Simulation summary

NbCu3Al [Cmcm], +1.5% uniaxial strain along [001] by HSE12 => electronic DOS in a window of about ±0.2 eV centered on the Fermi energy 0.284 states/eV per atom
TaPd₇ [Fm-3m] by OFR2 => electronic DOS in a window of about ±0.2 eV centered on the Fermi energy 0.788 states/eV per atom
SrAu₂ [P6/mmm], at the lattice parameters of BaAu₂ by OFR2 => electronic DOS in a window of about ±0.2 eV centered on the Fermi energy 0.337 states/eV per atom, average Fermi velocity 7.757 10⁵ m/s
Hf₅Au [C2/m], at the lattice parameters of Nb₅Au by SG4 => electronic DOS in a window of about ±0.2 eV centered on the Fermi energy 1.140 states/eV per atom